We ran the RPA on a second structure type (on r2SCAN's orbitals) on LaPtP [No. 194] and found that its relative energy of the half-Heusler form by the RPA is 470 meV per atom and its absolute RPA energy difference from the half-Heusler form is 470 meV per atom.